With r2SCAN+rVV10, we obtain for lone calcium adatom on suspended monolayer 1H-MoS2 with one oxygen dopant replacing an S atom of the upper face (adsorption site on approach from below) a Bader charge of Ca of 1.52 e, a nearest-neighbor Ca–S distance of 2.62 angstrom and a nearest-neighbor Ca–Mo distance of 3.34 angstrom.
With r²SCAN, we obtain for a F vacancy defect in CaF2 (calcium fluoride) (Fm-3m, #225) (charge +1, atom: Ca with 7 F at 2.25 to 2.31 Å, 2.5 Å from the defect) a ground-state q_Bader(Ca) of 1.68 e and a shift in the QTAIM atomic charge of Ca from its value in the defect-free crystal of -0.01 e.
With r²SCAN, we obtain for interstitial Ca in amorphous InGaZnO4 (charge state q = +2, lowest-energy site per supercell, averaged over supercells) (remark: a learned potential made the glass) a Bader charge of Ca of 1.61 e and a total spin magnetic moment of 0 μ_B.